Calculated properties

the aqueous cleavage of the Si-O bond of Si(CH3)2-O in the ring Si(CH3)2O(SiH2O) (a cluster model of a low-k organosilicate) by water, 3 further explicit waters, in pure water, associative path by ωB97M-V/SMD//B3LYP-D4 (remark: this method missed its lab check) => electronic energy of the reactant complex relative to the isolated reactants -18.6 kJ mol⁻¹, electronic energy of TS1 (Si–O bond formation) relative to the isolated reactants -14.2 kJ mol⁻¹, E_elec rel. to isolated reactants (INT, adduct) -23.9 kJ mol⁻¹, electronic energy of TS2 (Si-O bond cleavage) relative to the separated reactants 0.5 kJ mol⁻¹, electronic energy of the product complex relative to the isolated reactants -126.3 kJ mol⁻¹
the aqueous cleavage of the Si-N bond of Si(OSiH3)2(NH2)-NHSiH3 (a cluster model of silicon oxynitride) by F⁻ with NH4⁺, 3 further explicit waters, etchant at 1 mol/L, its parts already together, associative path by ωB97M-V/SMD//B3LYP-D4 (remark: this method missed its lab check) => electronic energy of the reactant complex relative to the isolated reactants -39.2 kJ mol⁻¹, electronic energy of TS1 (Si–F bond formation) relative to the isolated reactants -36.3 kJ mol⁻¹, electronic energy of intermediate 1 (adduct) referenced to the infinitely separated reactants -59.2 kJ mol⁻¹, electronic energy of TS2 (H transfer) relative to the separated reactants -36.2 kJ mol⁻¹, ΔE_elec of INT2 (adduct) vs. separated reactants -69.6 kJ mol⁻¹, third-transition-state electronic energy ΔE measured from the isolated reactants (Si–O bond making) -36.5 kJ mol⁻¹
the aqueous cleavage of the Si-O bond of Si(CH2CH2CF3)(CH3)2-OSiH3 (a cluster model of a silylated oxide or low-k film) by water, 3 further explicit waters, in pure water, associative path by ωB97M-V/SMD//B3LYP-D4 (remark: this method missed its lab check) => electronic energy of the reactant complex relative to the isolated reactants -29.2 kJ mol⁻¹, electronic energy of TS1 (Si–O bond formation) relative to the isolated reactants 86.1 kJ mol⁻¹, E_elec rel. to isolated reactants (INT, adduct) 77.3 kJ mol⁻¹, E_elec(TS2, Si–O breaking and H transfer) − E_elec(separated reactants) 91.2 kJ mol⁻¹, electronic energy of the product complex relative to the isolated reactants -19.9 kJ mol⁻¹
Si-H bond oxidation of Si(OH)3-H by H2O2/NH3 in water, stepwise oxidation mechanism, with 3 additional explicit waters, etchant as a preformed complex at 1 M by ωB97M-V/SMD//B3LYP-D4 (remark: this method missed its lab check) => electronic energy of the reactant complex relative to the isolated reactants -51.6 kJ mol⁻¹, electronic energy of TS1 (Si–O bond formation) relative to the isolated reactants -16.4 kJ mol⁻¹, E_elec rel. to isolated reactants (INT, adduct) -41.9 kJ mol⁻¹, electronic energy of the product complex relative to the isolated reactants -498.5 kJ mol⁻¹
aqueous-phase scission of the molybdenum–oxygen bond in MoO2(OH)-OMoO2OH (a molecular model for MoO3) by H3PO4, 4 additional explicit waters, etchant concentration 1 mol/L, via initial coordination of the entering group to the metal by ωB97M-V/SMD//B3LYP-D4 (remark: this method missed its lab check; includes the metal's uptake of water; the metal may hold too few waters; forms with a further bridge, which can be much lower, were left out) => electronic energy of the reactant complex relative to the isolated reactants -71.0 kJ mol⁻¹, electronic energy of TS1 (Mo–O bond formation) relative to the isolated reactants -69.2 kJ mol⁻¹, ΔE_elec of Int1 (incoming non-aqua ligand coordinated to the metal, bond not yet cleaved) relative to infinitely separated reactants -98.8 kJ mol⁻¹, electronic energy of TS2 (H transfer) relative to the separated reactants -57.5 kJ mol⁻¹, E_el(INT2) − E_el(separated reactants) with the bond intact and a new non-H2O ligand on the metal -74.8 kJ mol⁻¹, E_elec(TS3, Mo–O cleavage) − ΣE_elec(isolated reactants) -48.0 kJ mol⁻¹
the aqueous cleavage of the Si-O bond of Si(OSiH3)3-OH (a cluster model of SiO2) by water (helped by NH4⁺), 3 further explicit waters, etchant at 1 mol/L, associative path by ωB97M-V/SMD//B3LYP-D4 (remark: this method missed its lab check) => electronic energy of the reactant complex relative to the isolated reactants -40.9 kJ mol⁻¹, electronic energy of the first transition structure (Si–O formation accompanied by 2 H transfers) measured from the reactants at infinite separation 15.2 kJ mol⁻¹, E_elec rel. to isolated reactants (INT, adduct) 2.0 kJ mol⁻¹, E_elec(TS2, Si–O breaking and H transfer) − E_elec(separated reactants) 9.2 kJ mol⁻¹, electronic energy of the product complex relative to the isolated reactants -40.4 kJ mol⁻¹
aqueous cleavage of the Ge-Ge bond of Ge(OH)-Ge at a corner of a ten-atom cage cut from germanium and capped with H, as on a (111) face (a cluster model of germanium) by F⁻, 3 extra explicit H2O, [etchant] = 1 M, direct route, no adduct by ωB97M-V/SMD//B3LYP-D4 (remark: this method missed its lab check) => electronic energy of the reactant complex relative to the isolated reactants -46.2 kJ mol⁻¹, electronic energy of the intermediate (bond cleaved, new group on the center) relative to the separated reactants 27.6 kJ mol⁻¹, electronic energy of TS2 (H transfer) relative to the separated reactants 88.8 kJ mol⁻¹, electronic energy of the product complex relative to the isolated reactants 13.4 kJ mol⁻¹
aqueous-phase scission of the germanium–silicon bond in GeH2(SiH3)-SiH3 (a molecular model for SiGe) by the HF2⁻ ion, 6 extra explicit H2O, [etchant] = 1 M, direct route, no adduct by ωB97M-V/SMD//B3LYP-D4 (remark: this method missed its lab check) => electronic energy of the reactant complex relative to the isolated reactants -17.9 kJ mol⁻¹, electronic energy of the transition state relative to the separated reactants (Si-F forms, Ge-F forms, Ge-Si breaks and H transfer) 124.8 kJ/mol, electronic energy of the product complex relative to the isolated reactants -25.2 kJ mol⁻¹
hydrolytic cleavage of the Ge–O bond in a Ge(OH)3-OSiH3 cluster representing the oxide of SiGe in water, +4 explicit H2O, pure H2O, associative by ωB97M-V/SMD//B3LYP-D4 (remark: this method missed its lab check) => electronic energy of the reactant complex relative to the isolated reactants -55.1 kJ mol⁻¹, electronic energy of TS1 (Ge–O bond formation) relative to the isolated reactants -36.3 kJ mol⁻¹, electronic energy of intermediate 1 (adduct) referenced to the infinitely separated reactants -47.3 kJ mol⁻¹, electronic energy change from the isolated reactants to transition state 2 (2 transfers of hydrogen) -21.0 kJ mol⁻¹, ΔE_elec of INT2 (adduct) vs. separated reactants -27.2 kJ mol⁻¹, relative electronic energy of TS3 (H transfer, separated reactants set to zero) -20.1 kJ mol⁻¹
aqueous etch step in which H3PO4 breaks the Si-O bond of the Zr-silicate cluster SiF3-OZr(OH)3, associative attack at 1 molar etchant, with 3 more water molecules included explicitly by ωB97M-V/SMD//B3LYP-D4 (remark: this method missed its lab check; includes the metal's uptake of water; the metal may hold too few waters; forms with a further bridge, which can be much lower, were left out) => electronic energy of the reactant complex relative to the isolated reactants -131.7 kJ mol⁻¹, electronic energy of TS1 (Si–O bond formation) relative to the isolated reactants -99.9 kJ mol⁻¹, electronic energy of intermediate 1 (adduct) referenced to the infinitely separated reactants -136.7 kJ mol⁻¹, electronic energy change from the isolated reactants to transition state 2 (2 transfers of hydrogen) -101.2 kJ mol⁻¹, ΔE_elec of INT2 (adduct) vs. separated reactants -120.4 kJ mol⁻¹, electronic energy of the product complex relative to the isolated reactants -80.0 kJ mol⁻¹
Ge-H cleavage, GeH2(SiH3)-H cluster for SiGe, F⁻ with NH4⁺, aqueous, 3 additional explicit water molecules, 1 M preassociated etchant, direct pathway without adduct formation by ωB97M-V/SMD//B3LYP-D4 (remark: this method missed its lab check) => electronic energy of the reactant complex relative to the isolated reactants -22.6 kJ mol⁻¹, electronic energy of the transition state relative to the separated reactants (Ge-F forms, Ge-H breaks and H transfer) 106.6 kJ/mol, electronic energy of the product complex relative to the isolated reactants 11.1 kJ mol⁻¹
aqueous-phase scission of the gallium–arsenic bond in Ga(OH)2(H2O)-AsH2 (a molecular model for GaAs) by HF, no further explicit solvent waters, etchant at 1 M, metal binds the new group first by ωB97M-V/SMD//B3LYP-D4 (remark: this method missed its lab check; includes the metal's uptake of water; the metal may hold too few waters) => electronic energy of the reactant complex relative to the isolated reactants -55.0 kJ mol⁻¹, electronic energy of the first transition state relative to the separated reactants (Ga-F forms, Ga-O breaks and H transfer) -21.1 kJ/mol, ΔE_elec of Int1 (incoming non-aqua ligand coordinated to the metal, bond not yet cleaved) relative to infinitely separated reactants -86.3 kJ mol⁻¹, electronic energy change from the isolated reactants to transition state 2 (2 transfers of hydrogen) 15.3 kJ mol⁻¹, E_el(INT2) − E_el(separated reactants) with the bond intact and a new non-H2O ligand on the metal -49.7 kJ mol⁻¹, electronic energy of the product complex relative to the isolated reactants -54.4 kJ mol⁻¹
silicon nitride wet-etch step in which aqueous F⁻ with NH4⁺ breaks the Si-N bond of the model cluster Si(NH2)F2-NHSiH3, microsolvated by 3 additional H2O, c(preassociated etchant) = 1 mol/L, associative path by ωB97M-V/SMD//B3LYP-D4 (remark: this method missed its lab check) => electronic energy of the reactant complex relative to the isolated reactants -40.5 kJ mol⁻¹, electronic energy of intermediate 1 (adduct) referenced to the infinitely separated reactants -81.6 kJ mol⁻¹, electronic energy of TS2 (H transfer) relative to the separated reactants -53.6 kJ mol⁻¹, ΔE_elec of INT2 (adduct) vs. separated reactants -83.7 kJ mol⁻¹, relative electronic energy of TS3 (Si-O bond formation with one H transfer) vs. separated reactants -57.2 kJ mol⁻¹, ΔE(IM3, adduct) relative to separated reactants -109.9 kJ mol⁻¹